compound  symmetry  functional  remark  magnetic moment per atom [Bohr magnetons per atom]
Hg2GeS2  P-4m2, No. 115  r2SCAN+rVV10  -  0.00
Tc7Ni  P-3m1  r²SCAN  -  0.00
Ta5Se8  P-3m1, No. 164  optB86b-vdW  -  0.10
Os4Te3Se5  Pm, No. 6  r2SCAN+rVV10  -  0.00
WBSe3  R3m, No. 160  r2SCAN+rVV10  -  0.00
MgAl2Ti3O10  Amm2  HSE06  -  0.00
Zn2SnGeAs4  I-4  r²SCAN  -  0.00
Sc4Te3I2  P-3m1  vdW-DF-cx  -  0.00
IrInNa2S4  R-3m, No. 166  r2SCANh  -  0.00
Mo3Nb2Ta  P-3m1, No. 164  r²SCAN  -  0.00
CoMn2  I4/mmm, No. 139  r²SCAN  -  0.00
As4S3 (tetraarsenic trisulfide)  R3, No. 146  r2SCAN+rVV10  -  0.00
braggite (Pt3PdS4)  -  HSE06  -  0.00
FER-type zeolite silicon dioxide  Immm, No. 71  r²SCAN  -  0.00
Co3CuO6  C2/m, No. 12  r²SCAN  -  0.20
CrMgP2O7  C2, No. 5  r2SCAN+U  the magnetic order is undecided  0.00
10H-SiC  P3m1  r²SCAN  -  0.00
KBa2CrNbReO9  P63/mmc  r²SCAN  the magnetic order is undecided  0.00
Sc3TeSe  P21/m, No. 11  r²SCAN  -  0.00
Pb3SrO  P4/nmm, No. 129  r²SCAN  -  0.00
Ga3PTe3  Cc, No. 9  r²SCAN  -  0.00
Sc2InGe2  P4/mbm  r²SCAN  -  0.00
TaCrY2O7  Imma, No. 74  r2SCAN+U  the magnetic order is undecided  0.27
CdCaBaSb2  Cmc21, No. 36  r2SCAN+rVV10  -  0.00
Al3Ca3SrSi5  Pmm2, No. 25  r²SCAN  -  0.00
Li3P  Fm-3m  r²SCAN  -  0.00
La2Po5O13  I-4m2, No. 119  HSE06  -  0.00
Cu2TlSbS4  C222, No. 21  HSE06  -  0.00
LuVO3  Pnma  r2SCAN+U  -  0.40
ZnMg2P2  P3m1, No. 156  r²SCAN  -  0.00
SnIF  Pmn21, No. 31  r²SCAN  -  0.00
SnIn3Pt3PdTi4Li3  R3m, No. 160  r2SCAN+rVV10  -  0.00